Computed values

Calculations on a neutral O vacancy in HfZrO4 in P21/c (O-rich) with r2SCAN meta-GGA yield a formation energy of 6.5 eV.
Calculations on a neutral O vacancy defect ($\mathrm{Vac_{O}}$) in IrBiO$_{4}$ in No. 14 (O-rich growth conditions) with r2SCAN meta-GGA yield a formation energy of 1.9 eV.